Simulation summary

When aqueous W-O scission with NH3 as the etching species (WO2(OH)-OWO2OH cluster for WO3) (3 additional explicit waters, etchant concentration 1 mol/L, via initial coordination of the entering group to the metal) is calculated with ωB97M-V/C-PCM//B3LYP-D4 (remark: this method missed its lab check; the metal has fewer neighbors than in many solids, so may react far more easily than its film; the metal may hold too few waters; ωB97M-V's barriers on metals are below measured ones; forms with a further bridge, which can be much lower, were left out), the Gibbs energy barrier at 25 °C (largest rise from the reactants or any minimum reached first) is 67.5 kJ/mol and the log10 of the Eyring rate per bond in s⁻¹ (25 °C, 1 mol/L of etchant) is 1.0.